crystal & space group & method & result \\
\hline
La1 Rh4 Sc5 & P4/mmm, tetragonal & DFT (r2SCAN) & DOS at EF 0.53 per eV per atom \\
B2 Ga1 Ru5 V2 & P4/mbm, tetragonal & DFT (r2SCAN) & size of the Ga NMR quadrupolar coupling CQ 10.6 MHz; highest ν_NQR(Ga) 5.30 MHz; electric field gradient Vzz at B 0.27 ×10²¹ V/m²; electric field gradient asymmetry η at the boron nucleus 0.30; size of the B NMR quadrupolar coupling CQ 0.267 MHz; highest ν_NQR(B) 0.135 MHz \\
Co1 Mg14 O16 Sr1 & Pmmm, orthorhombic & r2SCAN+U & size of the Co NMR quadrupolar coupling CQ 102 MHz; highest ν_NQR(Co) 20.0 MHz \\
Br6 Cr1 Ga1 In2 & R3̄, rhombohedral & r2SCAN+U+rVV10 & mean atomic volume 30.0 Å³/atom \\